According to DFT-PBEsol, wurtzite Al0.75Sc0.25N with Zr on 6.25% of the cation sites and compensating vacancies on 2.08% of the cation sites (stress-free, one quasi-random Al32Sc12Zr3N48 cell) (remark: the same calculation in r2SCAN+rVV10 missed its lab check) has an optical permittivity perpendicular to c of 5.49 and an optical permittivity along c of 5.86. According to transition-state theory with Eckart tunneling on ωB97M-V//ωB97X-D3(BJ), the vapor-phase oxidative addition (OA) step NiCl2 + H2O → NiH(OH)Cl2 (remark: this method missed its lab check on rates; needs a change of spin, so may be far slower; may be far slower at low pressure; a path in another spin may be far faster) has a log10 of the reaction probability per collision (100 °C, triplet path, high-pressure limit) of -46.1, a log10 of the reaction probability per collision (200 °C, triplet path, high-pressure limit) of -36.8, a log10 of the reaction probability per collision (300 °C, triplet path, high-pressure limit) of -30.7 and a log10 of the reaction probability per collision (400 °C, triplet path, high-pressure limit) of -26.4. According to harmonic transition-state theory on r²SCAN+rVV10//rev-vdW-DF2, COOH* → CO* + OH* on the Ni/Si-terminated NiSi(010) surface (b < a < c) (remark: the same calculation in rev-vdW-DF2 missed its lab check on barriers; the saddle is mainly another motion than the bond's breaking) has a log10 of the forward rate constant in s⁻¹ (200 °C) of 5.8, a log10 of the forward rate constant in s⁻¹ (300 °C) of 7.2, a log10 of the forward rate constant in s⁻¹ (400 °C) of 8.1 and a log10 of the backward rate constant in s⁻¹ (300 °C, per site at unit coverages) of -1.0. At the DFT-PBEsol level, wurtzite-type Al0.83Sc0.17N with gadolinium substituted on 4.17% of the cation sites (stress-free, Al38Sc8Gd2N48 SQS supercell, one configuration) (remark: not checked against measurements) shows a lattice constant a of 3.215 Å and a lattice constant c of 5.038 Å. According to optB88-vdW//rev-vdW-DF2, CH2CHCHC on Si-terminated tetragonal WSi2(112) (remark: the same calculation in rev-vdW-DF2 missed its lab check; the surface itself rearranges) has a formation energy (against CH4(g) and H2(g)) of 3.40 eV. At the RPBE level, the O interstitial at the coincidence-lattice interface between Al3Sc(111) and N-terminated TiN(111) (1 solute per 0.87 nm², 1:4 surface unit cell match, twist angle 0°, TiN strain -3.4% and -3.4%) (remark: not checked against measurements; an idealized interface, with no sites tried inside the TiN) shows a segregation energy from an interstitial site in bulk Al3Sc (negative if bound) (most stable site) of -0.86 eV. At the r²SCAN+rVV10 level, Hf0.5Zr0.5O2:Si (Pca2₁, Si on 6.25% of cation sites) (Hf15Zr15Si2O64 SQS (one configuration), (111) film strained biaxially by 0%, collective polarization reversal with role reversal of polar and spacer layers) (remark: not checked against measurements) shows an energy of the reversed state relative to the start, with the dopants left in place of -2.2 meV per formula unit, a spontaneous polarization (half the charge switched along c) of 41.3 μC/cm² and a spontaneous polarization (normal to the film) of 24.2 μC/cm². According to r²SCAN+rVV10, a free-standing (11-20) film of 3 cation layers cut from hexagonal (P-3m1) La2O3 (3.9 x 3.9 x 6.1 Å reference cell for hkl, uncovered surfaces) (remark: not checked against measurements) has a mean cation Bader charge in cation layer 1 (counted from the surface, mean of both faces) of 2.04 e and a mean cation Bader charge in cation layer 2 (counted from the surface, mean of both faces) of 2.08 e. At the RPBE//rev-vdW-DF2 level, the reaction Ir(MeCp)(cod)(g) + 4/11 (CH3)3CNH2(g) → Ir(s) + 1.886 cod(g) + 4/11 HCN(g) (cod: 1,5-cyclooctadiene) (remark: this method missed its lab check, putting depositions too far uphill) shows an electronic reaction energy of 0.64 eV, a reaction free energy with each gas at 1 bar (200 °C) of -0.12 eV, a reaction free energy with each gas at 1 bar (300 °C) of -0.28 eV and a reaction free energy with each gas at 1 bar (400 °C) of -0.43 eV. At the HSE06 on r²SCAN geometries level, an O vacancy holding two H (charge +1; as H2; the missing O was bonded to 2 In and 2 Zn; nearest metals In at 2.1 Å, Zn at 2.3 Å, In at 2.6 Å, Zn at 3.0 Å and Ga at 3.4 Å) in amorphous In-Ga-Zn-O (In:Ga:Zn = 1:1:2) (remark: not checked against measurements; a learned potential made the glass; it may ionize in a larger cell; this form is never the stable one in HSE06) shows a standard deviation of the whole ESR pattern from In, Ga and H hyperfine splittings of 598.1 mT, a standard deviation of the whole ESR pattern from In, Ga and H hyperfine splittings (without the nucleus that adds most) of 24.8 mT and a participation ratio of the spin (as a share of a cell of about 160 atoms) of 0.027. According to transition-state theory on rev-vdW-DF2//r²SCAN+rVV10, HfCl4 adsorbed on a full inhibitor layer of N,N-dimethylaniline (bound by PhNMe2 → C8H10N* + ½ H2; 1.9 per nm²) on bare Ru(0001) (1.57 nm² cell) (remark: not checked against measurements; with estimated vibrations) has a Arrhenius activation energy of molecular desorption (250 °C) of 0.40 eV, a log10 of the rate constant of molecular desorption in s⁻¹ (150 °C) of 11.7 and a log10 of the rate constant of molecular desorption in s⁻¹ (250 °C) of 12.6. According to r²SCAN+rVV10, the etch step (*Ge)2GeCl2 + HCl(g) → (*Ge)GeCl3 + *GeH (HCl breaking the Ge-Ge back bond; once the site has reacted with 1 HCl) on Ge(111), with one Cl on each top Ge atom (1.25 nm² cell) (remark: not checked against measurements; includes the strain of a crowded layer) has an adsorption energy before reaction (negative if bound) of -0.17 eV and a reaction energy (from the separated reactants to the product, at the best site found) of 0.30 eV. According to HSE06+rVV10 on r²SCAN+rVV10 geometries, Bi (single atom) / free-standing 1L h-BN with one V_B (remark: the same calculation in r2SCAN+rVV10 missed its lab check; the saddle is unconfirmed) has an energy relative to the free atom (at the transition state for passing through) of -0.56 eV and an energy relative to an adatom on the pristine sheet (at the transition state for passing through) of -0.38 eV. At the B3LYP-D4/C-PCM level, the first intermediate in the aqueous cleavage of the Si-O bond of Si(OSiH3)(OH)2-OSiH3 (a cluster model of SiO2) by H3PO4 with H3O⁺ (3 further explicit waters, etchant at 1 mol/L, its parts already together, associative path; at this point: adduct) shows a Si-O distance (bond to the leaving group) of 1.676 Å. According to HSE06 on r²SCAN geometries, an O atom (neighbours Ga at 1.83 Å (which has 4 O), Ga at 1.85 Å (4 O), Ga at 1.95 Å (5 O); 2.42 Å from the defect) at an O vacancy holding one H (charge +1; as H on metal; the missing O was bonded to 2 In and 2 Ga; nearest metals In at 2.0 Å, Ga at 2.3 Å, In at 2.3 Å, Ga at 2.4 Å and In at 2.9 Å) in amorphous In-Ga-Zn-O (In:Ga:Zn = 3:2:1) (remark: such values missed their lab check; a learned potential made the glass) has a quadrupole coupling C_Q of ¹⁷O of 5.75 MHz and a field-gradient asymmetry η of 0.40. At the RPBE level, a 6-atom Cu cluster on bare CoSi2(111), ending in a Si-Co-Si trilayer (lowest form found, unreacted with the surface) (remark: the same calculation in r2SCAN+rVV10 missed its lab check; a larger cell may hold a lower, longer shape) shows an energy to detach one atom as an isolated adatom of -0.35 eV. At the ωB97M-V//r²SCAN+rVV10 level, the reaction [C7H17NO2Si]H* + Hf(NMe2)4 → [C7H17NO2Si]Hf(NMe2)3* + HNMe2 (Hf(NMe2)4 = tetrakis(dimethylamido)hafnium) at a full inhibitor layer of (3-aminopropyl)triethoxysilane (bound by APTES + H* → SiC7H18NO2* + C2H6O; 1.4 per nm²) on a-SiO2 with an OH site density of 4.1 sites/nm² (slab cell with a surface area of 1.45 nm²) (remark: not checked against measurements; one patch of a glass that a learned potential made; the slab has a lower form) shows a reaction energy (from the separated reactants to the adsorbed products) of -1.17 eV and a reaction energy (from the separated reactants to the separated products) of -0.32 eV. According to HSE06 on r²SCAN geometries, an O atom (bonded to 2 In and 1 Zn; 3.29 Å from the defect) at an O vacancy (charge +2; the missing O was bonded to 3 In and 1 Zn; nearest metals In at 2.3 Å, In at 2.4 Å, In at 2.4 Å, Zn at 2.7 Å and Ga at 3.6 Å) in amorphous In-Ga-Zn-O (In:Ga:Zn = 4:1:1) (remark: such values missed their lab check; a learned potential made the glass; includes a lasting rearrangement of the glass) has a quadrupole coupling C_Q of ¹⁷O of 4.82 MHz. According to scalar-relativistic CCSD(T), an isolated pair of neutral K and In atoms (lowest electronic state found, relative to the separate atoms) (remark: not checked against measurements) has an interaction energy (2.2 Å apart) of 2.408 eV, an interaction energy (2.4 Å apart) of 1.176 eV, an interaction energy (2.6 Å apart) of 0.517 eV, an interaction energy (2.8 Å apart) of 0.033 eV and an interaction energy (3 Å apart) of -0.264 eV. According to HSE06 on r²SCAN+rVV10 geometries, a free-standing (001) film of 6 cation layers cut from polar orthorhombic (Pca21) Hf0.5Zr0.5O2 (polar axis c, Hf and Zr in alternate planes, with 4 H2O taken up on each face per 26 Å² cell, faces named by its polarization as cut) (remark: not checked against measurements) has an energy of the crystal that it was cut from relative to the bulk monoclinic (P21/c) phase of 67.1 meV per cation. At the HSE06 on r²SCAN geometries level, Be solute atom at an Zn lattice site near the I2 SF on (0001) of ZnO (space group P6_3mc) (charge state 0) (remark: not checked against measurements) shows a segregation energy (on the site nearest the fault plane, negative if bound) of 0.036 eV and a segregation energy (on the lowest site near the fault, negative if bound) of 0.000 eV. At the binary-encounter-Bethe (BEB) theory on Hartree-Fock orbitals with an ωB97M-V threshold level, gaseous C2H3Cl (name: chloroethylene) (remark: not checked against measurements) shows a total electron-impact ionization cross section at 12 eV of 0.289 Å², a total electron-impact ionization cross section at 15 eV of 1.04 Å², a total electron-impact ionization cross section at 20 eV of 2.72 Å², a total electron-impact ionization cross section at 30 eV of 5.25 Å², a total electron-impact ionization cross section at 50 eV of 7.36 Å² and a total electron-impact ionization cross section at 70 eV of 7.79 Å². At the r²SCAN+rVV10 level, (001)-oriented polar orthorhombic Hf0.5Zr0.5O2 (space group Pca2_1) between short-circuited (110)-oriented molybdenum electrodes (8 cation planes thick, ordered alloy, bcc Mo strained to fit the film, abrupt single-domain model, polarization counted from cubic fluorite, with 1/6 O removed for each outermost cation at its top interface, polarized away from the top interface, at the interface that the polarization points toward) (remark: not checked against measurements; the film reconstructed here) shows an areal density of contacts from the film's O to the electrode's Mo of 11.4 per nm², a shortest length of contacts from the film's O to the electrode's Mo of 2.12 Å, a mean length of contacts from the film's O to the electrode's Mo of 2.18 Å, an areal density of contacts from the film's Hf to the electrode's Mo of 13.9 per nm², a shortest length of contacts from the film's Hf to the electrode's Mo of 2.78 Å and a mean length of contacts from the film's Hf to the electrode's Mo of 3.28 Å. According to DFT-r2SCAN, a Ga atom (neighbours O at 1.81, 1.81 and 1.87 Å; H at 1.66 Å; nearest metal Zn at 3.03 Å; 1.66 Å from the defect) at an O vacancy holding one H (charge +1; as H on metal; the missing O was bonded to 2 In and 1 Ga; nearest metals Ga at 2.0 Å, In at 2.1 Å, In at 2.7 Å, Ga at 3.0 Å and Zn at 3.3 Å) in InGaZnO4 (amorphous, low density, 5.53 g/cm³) (remark: not checked against measurements; a learned potential made the glass; without the cell's charged background, about 0.2 eV higher per unit of positive charge; with the core hole its sign may differ) has an initial-state Ga 1s binding-energy shift (relative to its element's mean in the defect-free film) of 0.37 eV and an initial-state Ga 1s binding-energy shift (relative to the same atom without the defect) of 0.67 eV. At the ωB97X-D3(BJ) level, gaseous MoBr2(CO)3⁻ (doublet, anion of: dibromotricarbonylmolybdenum) shows a Hirshfeld spin population on each Br atom of 0.08, a lowest Hirshfeld spin population on one carbonyl ligand of 0.07 and a highest Hirshfeld spin population on one carbonyl ligand of 0.14. At the DFT-HSE06 level, Si on Al's site in a stack of amorphous Al2O3 between Mo(110) electrodes (distance to the outermost electrode plane 3.1 Å, interface 1, in am-Al2O3, coordination 4 O, sheet density 8.9×10¹³ cm⁻²) (remark: one site in one model; a hybrid's energy for a metal is a doubtful reference; not checked against measurements) shows a formation energy at the electrode's Fermi level (against Si and fcc Al) of 1.41 eV. At the PBE0-D3(BJ)/SMD//B3LYP-D4 level, the aqueous cleavage of the Si-N bond of Si(SiH3)(NH2)2-NHSiH3 (a cluster model of silicon-rich nitride) by HF (3 further explicit waters, etchant at 1 mol/L, a second alternative to the lowest path found, associative path) (remark: this method missed its lab check; ωB97M-V's Si-N barriers are far below those from measured etch rates) shows a Gibbs energy barrier at 25 °C (largest rise from the reactants or any minimum reached first) of 77.8 kJ/mol. At the r²SCAN+rVV10 level, the polar Pca2₁ phase of Hf0.5Zr0.5O2 with 6.25 cat.% Lu and compensating vacancies on 1.56% of O sites ((111) film, εxx = εyy = +2%, single SQS cell (Hf15Zr15Lu2O63)) shows an effective coordination number of Lu of 6.3, a mean bond length of Lu of 2.230 Å, an effective coordination number of Hf of 6.6, a mean bond length of Hf of 2.141 Å, an effective coordination number of Zr of 6.5 and a mean bond length of Zr of 2.149 Å. At the RPBE//rev-vdW-DF2 level, an adlayer of NbCp on Si-terminated NbSi2(10-12) (lateral cell area: 2.05 nm²) (remark: not checked against measurements; the surface itself rearranges) shows a mean formation energy per adsorbate (2.0 per nm², against Nb(s), CH4(g) and H2(g)) of 4.78 eV, a mean formation energy per adsorbate (2.4 per nm², against Nb(s), CH4(g) and H2(g)) of 4.90 eV, a mean formation energy per adsorbate (2.9 per nm², against Nb(s), CH4(g) and H2(g)) of 5.19 eV, a mean formation energy per adsorbate (3.4 per nm², against Nb(s), CH4(g) and H2(g)) of 5.46 eV and a mean formation energy per adsorbate (4.9 per nm², against Nb(s), CH4(g) and H2(g)) of 6.57 eV. According to B2GP-PLYP-D3(BJ)//ωB97X-D3(BJ), the gas-phase ion-pair formation e⁻ + AlHMe2 → AlMe2⁺ + H⁻ + e⁻ (remark: not checked against measurements) has a thermochemical threshold energy at 0 K of 9.13 eV. According to ωB97M-V//ωB97X-D3(BJ), gaseous CH4 (name: methane) has a C 2p share of the orbital emptied by vertical ionization of 57 %, a H 1s share of the orbital emptied by vertical ionization of 39 %, a share of the orbital emptied by vertical ionization that lies outside the free atoms' occupied shells of 4 % and a root-mean-square radius of the orbital emptied by vertical ionization of 1.2 Å. According to LAK ΔSCF on r²SCAN geometries, an O atom (of a hydroxyl; neighbours Zn at 2.02 Å (which has 4 O), In at 2.24 Å (5 O); H at 0.985 Å; 0.98 Å from the defect) at interstitial H (charge -1; as a hydroxyl; nearest metals Zn at 2.4 Å, Zn at 2.4 Å, Zn at 2.6 Å, In at 2.6 Å and In at 2.7 Å) in amorphous In-Ga-Zn-O (In:Ga:Zn = 3:1:2) (remark: a learned potential made the glass; it may ionize in a larger cell; metals trap two of the electrons, and in HSE06 such forms are almost never as stable as charge +1; without the cell's charged background, about 0.2 eV higher per unit of positive charge) has a core-level O 1s binding-energy shift (relative to its element's mean in the defect-free film) of 0.98 eV.